According to DD-RSH-CAM, the K$_{i}$ defect in GaP has a shortest K–Ga separation, defect charge +1 of 2.60 Å.